We ran DFT (r2SCAN) on Ag3PdF7 (space group Cm) and found that its 11 component of the elastic stiffness tensor in Voigt notation is 71.3 GPa, its 12 component of the elastic stiffness tensor in Voigt notation is 42.6 GPa, its 13 component of the elastic stiffness tensor in Voigt notation is 45.5 GPa, its 22 component of the elastic stiffness tensor in Voigt notation is 65.3 GPa, its 23 component of the elastic stiffness tensor in Voigt notation is 44.8 GPa and its 33 component of the elastic stiffness tensor in Voigt notation is 66.7 GPa.
We ran PBEsol+U on Ca2CuRh3O8 (space group Cm) and found that its 46 component of the elastic stiffness tensor in Voigt notation is -3.5 GPa.
We ran DFT (r2SCAN) on YScO2(O2) (space group Cm) and found that its 11 component of the elastic stiffness tensor in Voigt notation is 279 GPa, its 12 component of the elastic stiffness tensor in Voigt notation is 145 GPa, its 13 component of the elastic stiffness tensor in Voigt notation is 119 GPa, its 22 component of the elastic stiffness tensor in Voigt notation is 242 GPa, its 23 component of the elastic stiffness tensor in Voigt notation is 132 GPa and its 33 component of the elastic stiffness tensor in Voigt notation is 244 GPa.
We ran r²SCAN and HSE06 on Sr₄Ru₂O₉ (space group P321, no. 150) and found that its 11 component of the elastic stiffness tensor in Voigt notation is 170 GPa, its 12 component of the elastic stiffness tensor in Voigt notation is 69.4 GPa, its 13 component of the elastic stiffness tensor in Voigt notation is 63.6 GPa, its 33 component of the elastic stiffness tensor in Voigt notation is 131 GPa, its 44 component of the elastic stiffness tensor in Voigt notation is 50.2 GPa and its 14 component of the elastic stiffness tensor in Voigt notation is 0.0 GPa.
When TiP₂S₆ (space group Fdd2, no. 43) is calculated with r²SCAN+rVV10 and r²SCAN, the 44 component of the elastic stiffness tensor in Voigt notation is 13.2 GPa, the 55 component of the elastic stiffness tensor in Voigt notation is 0.9 GPa and the 66 component of the elastic stiffness tensor in Voigt notation is 11.7 GPa.
We ran DFT (r2SCAN) on ditantalum pentoxide (space group Cm, no. 8) and found that its 44 component of the elastic stiffness tensor in Voigt notation is 69.7 GPa, its 55 component of the elastic stiffness tensor in Voigt notation is 85.1 GPa, its 66 component of the elastic stiffness tensor in Voigt notation is 63.3 GPa, its 15 component of the elastic stiffness tensor in Voigt notation is -28.8 GPa, its 25 component of the elastic stiffness tensor in Voigt notation is 20.7 GPa and its 35 component of the elastic stiffness tensor in Voigt notation is -37.6 GPa.
When BiSnBS₄ (space group P2₁, no. 4) is calculated with r²SCAN+rVV10 and r²SCAN, the 46 component of the elastic stiffness tensor in Voigt notation is 0.0 GPa.
We ran r²SCAN+rVV10 and r²SCAN on BaAu2SnSe4 (space group I222) and found that its 11 component of the elastic stiffness tensor in Voigt notation is 68.2 GPa, its 12 component of the elastic stiffness tensor in Voigt notation is 33.3 GPa, its 13 component of the elastic stiffness tensor in Voigt notation is 19.4 GPa, its 22 component of the elastic stiffness tensor in Voigt notation is 36.8 GPa, its 23 component of the elastic stiffness tensor in Voigt notation is 24.1 GPa and its 33 component of the elastic stiffness tensor in Voigt notation is 42.3 GPa.
We ran r²SCAN+rVV10 and r²SCAN on CdZnSe₂ (space group Pmn2₁, no. 31) and found that its 11 component of the elastic stiffness tensor in Voigt notation is 85.9 GPa, its 12 component of the elastic stiffness tensor in Voigt notation is 50.1 GPa, its 13 component of the elastic stiffness tensor in Voigt notation is 38.7 GPa, its 22 component of the elastic stiffness tensor in Voigt notation is 92.9 GPa, its 23 component of the elastic stiffness tensor in Voigt notation is 41.5 GPa and its 33 component of the elastic stiffness tensor in Voigt notation is 99.1 GPa.
We ran DFT (r2SCAN) on Ag₂BeGeS₄ (space group I4̄, no. 82) and found that its 11 component of the elastic stiffness tensor in Voigt notation is 98.8 GPa, its 12 component of the elastic stiffness tensor in Voigt notation is 62.2 GPa, its 13 component of the elastic stiffness tensor in Voigt notation is 60.7 GPa, its 33 component of the elastic stiffness tensor in Voigt notation is 81.9 GPa, its 44 component of the elastic stiffness tensor in Voigt notation is 23.4 GPa and its 66 component of the elastic stiffness tensor in Voigt notation is 37.2 GPa.
We ran r²SCAN+rVV10 and r²SCAN on Tl2S5 (space group P212121) and found that its 44 component of the elastic stiffness tensor in Voigt notation is 6.2 GPa, its 55 component of the elastic stiffness tensor in Voigt notation is 7.3 GPa and its 66 component of the elastic stiffness tensor in Voigt notation is 6.3 GPa.
When Mg₂ZnMoN₄ (space group I4̄2m, no. 121) is calculated with DFT (r2SCAN), the 11 component of the elastic stiffness tensor in Voigt notation is 193 GPa, the 12 component of the elastic stiffness tensor in Voigt notation is 112 GPa, the 13 component of the elastic stiffness tensor in Voigt notation is 114 GPa, the 33 component of the elastic stiffness tensor in Voigt notation is 202 GPa, the 44 component of the elastic stiffness tensor in Voigt notation is 83.1 GPa and the 66 component of the elastic stiffness tensor in Voigt notation is 89.3 GPa.